orthorhombic copper metagermanate in No. 51 was studied in a test of r2SCAN+U+rVV10's magnetic order (no splitting calculated) (remark: not an altermagnet), where its average altermagnetic splitting ⟨ΔE⟩ from HSE06 equals 0.000 eV.

CrNb$_2$O$_6$ in No. 136 was studied in a study of an altermagnet's splitting in HSE06 (with r2SCAN's k-mesh correction) (remark: from a coarse k-mesh), where its average altermagnetic splitting ⟨ΔE⟩ from HSE06 equals 0.309 eV.

Within a study of an altermagnet's splitting in HSE06 (with r2SCAN+U's k-mesh correction), AgCoF5 in C2/c (remark: from a coarse k-mesh) is found to have an average altermagnetic splitting ⟨ΔE⟩ from HSE06 of 0.022 eV.

Ca$_7$Cu$_{17}$O$_{24}$ in No. 25 was studied in a test of r2SCAN+U's magnetic order (no splitting calculated) (remark: not an altermagnet), where its average altermagnetic splitting ⟨ΔE⟩ from HSE06 equals 0.000 eV.

Within hybrid DFT (HSE06), CuMnTeO5F in Pna21 is found to have an average altermagnetic splitting ⟨ΔE⟩ from HSE06 of 0.050 eV.

Within hybrid DFT (HSE06), BiNiO$_2$F in No. 9 is found to have an average altermagnetic splitting ⟨ΔE⟩ from HSE06 of 0.055 eV.

CuSeO4 in Pnma was studied in hybrid DFT (HSE06), where its average altermagnetic splitting ⟨ΔE⟩ from HSE06 equals 0.020 eV.

Fe2Se3 in Pmmn was studied in a test of r2SCAN's magnetic order (no splitting calculated), where its average altermagnetic splitting ⟨ΔE⟩ from HSE06 equals 0.000 eV.

ZnCoO2 in Pna21 was studied in hybrid DFT (HSE06), where its average altermagnetic splitting ⟨ΔE⟩ from HSE06 equals 0.008 eV.

Within a test of r2SCAN's magnetic order (no splitting calculated), MoPO4·H2O in C2/c (remark: not an altermagnet) is found to have an average altermagnetic splitting ⟨ΔE⟩ from HSE06 of 0.000 eV.

Within a study of an altermagnet's splitting in HSE06 (with r2SCAN's k-mesh correction), Co$_3$O$_2$F$_4$ in No. 4 (remark: from a coarse k-mesh) is found to have an average altermagnetic splitting ⟨ΔE⟩ from HSE06 of 0.041 eV.

Within a test of r2SCAN+U's magnetic order (no splitting calculated), Cu3MgO4 in Pmm2 (remark: not an altermagnet) is found to have an average altermagnetic splitting ⟨ΔE⟩ from HSE06 of 0.000 eV.